DFT results

We ran PBE+D3(BJ) on the Al2NP (11-20) surface (#160) (film 5.2 angstroms in thickness) and found that its ionization energy is 5.19 eV.
We ran LDA on a neutral Cs vacancy in CsPb2Br5 (#140) (32 atoms/cell) and found that its mean outward shift of the defect site's first shell of neighbours is 0.033 Å and its largest shift of a host atom is 0.079 Å.
We ran revTPSS on the (010) surface of alpha-V2O5 (Pmmn) (17.5 Å film) and found that its ionization energy is 6.58 eV.
When neutral Li in an interstitial position in BiScAl2O6 (#146) (40-atom cell, chemical potentials of the pure elements) is calculated with PBE+rVV10L (remark: doubtful: it includes the strain energy of another functional's geometry), the formation energy is 1.89 eV.
We ran r²SCAN on a Sb dopant on an As site (next to 1 Al and 3 Ga) in CuPt-ordered Ga0.5Al0.5As (1 in every 14 substituted) and found that its calculated widest gap near the Fermi level is 1.300 eV and its calculated gap between filled and empty levels is 1.300 eV.
When Mn2FeNi (#123) is calculated with r²SCAN, the net magnetic moment is 1.99 μB/atom.
We ran PBEsol on a (110) surface slab of iron platinum (FePt) (around 8 angstroms thick, outermost iron swapped out for manganese) and found that its work function is 4.84 eV.
We ran PBEsol on a neutral Se vacancy (next to 3 Ga) in a sheet of ordered In0.5Ga0.5Se (48 atoms/cell) and found that its ionization energy is 5.40 eV.
When Cd2HgSe2S (#156) is calculated with PBEsol, the volume is 27.2 Å³/atom.
When an atomically thin sheet of MoSTe (#186) (N = 2 layers) is calculated with PBE+D3(BJ), the mean distance to the nearest neighbour is 2.518 Å, the height between the outermost atoms is 9.836 Å and the mean spacing of the layers is 6.444 Å.
We ran r²SCAN on Ti3NiSi4 (#6) and found that its density of states within about 0.4 eV of the Fermi level is 0.519 states/eV per atom.
When In3Ga3AsSb5 (#8) is calculated with r²SCAN, the density is 5.551 g/cm³, the mean distance to the nearest neighbour is 2.648 Å, the lattice constant a is 19.35 Å, the lattice constant b is 4.436 Å, the lattice constant c is 8.861 Å and the β of the conventional cell is 103.2 °.
We ran MACE-MPA-0+D3(BJ) (machine-learned potential) on a neutral Se vacancy (site 2 of 3) in InGa3TeSe3 (#156) (biaxially strained by -2.4% in the (0001) plane (ordered-cell indices), supercell of 32 atoms, chemical potentials of the pure elements) and found that its formation energy is 1.71 eV.
We ran PET-MAD-S 1.6 (machine-learned potential) on an atomically thin sheet of ordered In0.5Ga0.5S (#160) (number of layers: 1) (remark: doubtful: it includes the strain energy of another functional's geometry) and found that its formation energy is -0.71 eV/atom.
When the orthorhombic zinc germanium dinitride (100) surface (#33) (film 10.9 angstroms in thickness) is calculated with PBEsol, the ionization energy is 5.55 eV.
When a neutral S vacancy in ordered MoS0.5Te1.5 (#156) (24 atoms/cell) is calculated with r2SCAN+rVV10 (remark: doubtful), the net spin moment of the cell is 0.125 μB and the largest spin moment on one atom is 0.067 μB.
When the (11-20) surface of LaHg2 (P6/mmm) (12.5 Å film) is calculated with revPBE (remark: doubtful: it includes the strain energy of another functional's geometry), the surface energy is 0.60 J/m2.
When the (100) surface of Li2GeO3 (Cmc21) (9.6 Å film) is calculated with WC, the electron affinity is 2.30 eV.
We ran PBEsol on the ordered Sc0.5In0.5N (110) surface (#123) (film 4.5 angstroms in thickness) and found that its ionization energy is 3.87 eV.
When a vanadium dopant on a Zr site in Zr2Ir (#140) (1 in every 16 substituted) is calculated with PBEsol, the lattice constant a is 6.431 Å, the lattice constant c is 5.593 Å, the mean distance from the doped site to its 15 nearest neighbours is 3.174 Å and the change in volume per atom is -1.859 %.
When a Bi dopant on a Sn site in CdSnS3 (#155) (1 in every 6 substituted) is calculated with PBE (remark: doubtful: it includes the strain energy of another functional's geometry), the substitution energy is 0.86 eV.
When a N dopant on a S site in V5S4 (#87) (1 in every 12 substituted) is calculated with r2SCAN+rVV10, the density of states within about 0.4 eV of the Fermi level is 0.598 states/eV per atom.
Experimentally, bulk SnO (P4/nmm) has a smallest direct gap of 2.27 eV. We ran vdW-DF-cx on an atomically thin sheet of alpha-stannous oxide (#129) (N = 2 layers) and found that its calculated smallest direct gap is 2.166 eV.
We ran B3LYP on neutral interstitial K in muriate of potash (KCl) (32 atoms/cell) (remark: doubtful) and found that its net spin moment of the cell is 0.995 μB.